* reaction Ru(hfac)2(CO)2* → Ru(hfac)(CO)2* + hfac* on Ru(0001) precovered with 5.0 O per nm², 1.59 nm² cell, hfac: hexafluoroacetylacetonate: harmonic transition-state theory on RPBE//rev-vdW-DF2 (remark: the barrier may be too high, as the path starts above the reactants' lowest state; any barrier to entering the layer is left out; DFT didn't follow the whole path; may be too fast, as any rise to the separated fragments isn't counted) log10 of the reactive sticking coefficient at 300 °C, neglecting site blocking by the layer -30.2
* decomposition of SiH3N(CH3)2* to N(CH3)2* + SiH3* on C54-structured TiSi2(111) with Si termination and a precoverage of 10.3 Cl/nm², 1.36 nm² cell: harmonic transition-state theory on r2SCAN+rVV10//rev-vdW-DF2 (remark: the same calculation in rev-vdW-DF2 missed its lab check on clean surfaces' barriers; the layer has a lower arrangement that the search missed; the barrier may be too high, as the path starts above the reactants' lowest state; the surface itself rearranges; counts from the reactant's rearranged layer; the top may be too high, as its layer is in a higher form than the reactant's; may include a further rebuilding of the surface; DFT didn't follow the whole path; may be too fast, as any rise to the separated fragments isn't counted) log10 of the reactive sticking coefficient at 300 °C, neglecting site blocking by the layer -28.3
* CH3OH* → CH2OH* + H* step on the (211) facet of Rh precovered with 1.7 hfac per nm², 1.78 nm² cell, hfac: hexafluoroacetylacetonate: harmonic transition-state theory on RPBE//rev-vdW-DF2 (remark: the layer has a lower arrangement that the search missed; the layer rearranges into a higher form than its reference, and a lower one may exist; the search may have missed a lower arrangement of the layer; any barrier to entering the layer is left out) log10 of the reactive sticking coefficient at 300 °C, neglecting site blocking by the layer -11.0
* SiH3I_ad → SiH2I_ad + H_ad on the (010) facet of ScSi terminated by both Sc and Si (axis lengths c < a < b): harmonic transition-state theory on RPBE//rev-vdW-DF2 (remark: the path may rise further; the barrier may be far too high, as the path may not begin at the reactant's lowest pose; it probably has a faster way to split; only an estimate, as no saddle converged) log10 of the fraction of gas-phase collisions with the surface that lead to reaction at 300 °C -2.7
* the reaction Ni(dmap)2* → Ni(CH3N(CH3)CH2C(CH3)O)(dmap)* + H* on Al/Ni-terminated NiAl(110) precovered with 1.8 CH3CH(CH2)CH3 per nm², 1.64 nm² cell, dmap: 1-dimethylamino-2-propoxide: harmonic transition-state theory on optB88-vdW//rev-vdW-DF2 (remark: the same calculation in rev-vdW-DF2 missed its lab check on clean surfaces' barriers; the barrier may be far too high, as the path may not begin at the reactant's lowest pose; any barrier to entering the layer is left out; may be too fast, as any rise to the separated fragments isn't counted) log10 of the reactive sticking coefficient at 300 °C, neglecting site blocking by the layer 0.0
* dissociation of adsorbed MoOCl3 into adsorbed MoCl3 and O on O-precovered Mo(110) (10.7 O atoms per nm²), 1.12 nm² cell: harmonic transition-state theory on r2SCAN+rVV10//rev-vdW-DF2 (remark: the same calculation in rev-vdW-DF2 missed its lab check on clean surfaces' barriers; the layer has a lower arrangement that the search missed; the barrier may be far too high, as the path may not begin at the reactant's lowest pose; the layer rearranges into a higher form than its reference, and a lower one may exist; only an estimate, as no saddle converged; may be too fast, as any rise to the separated fragments isn't counted) log10 of the reactive sticking coefficient at 300 °C, neglecting site blocking by the layer 0.0
* the reaction RhCl3* → RhCl2* + Cl* on Al/Rh-terminated RhAl(110) precovered with 3.0 CH3CH(CH2)CH3 per nm², 1.01 nm² cell: harmonic transition-state theory on optB88-vdW//rev-vdW-DF2 (remark: the same calculation in rev-vdW-DF2 missed its lab check on clean surfaces' barriers; the layer rearranges into a higher form than its reference, and a lower one may exist; may be too fast, as any rise to the separated fragments isn't counted) log10 of the reactive sticking coefficient at 300 °C, neglecting site blocking by the layer 0.0
* reaction Cu(Me-amd)* → Cu* + Me-amd* on Al-terminated θ-CuAl2(001) precovered with 2.2 Me-amd per nm², 1.83 nm² cell, Me-amd: N,N'-dimethylacetamidinate: harmonic transition-state theory on optB88-vdW//rev-vdW-DF2 (remark: the same calculation in rev-vdW-DF2 missed its lab check on clean surfaces' barriers; the layer has a lower arrangement that the search missed; the saddle has no imaginary mode on a rigid slab; the surface itself rearranges; any barrier to entering the layer is left out; may be too fast, as any rise to the separated fragments isn't counted) log10 of the reactive sticking coefficient at 300 °C, neglecting site blocking by the layer 0.0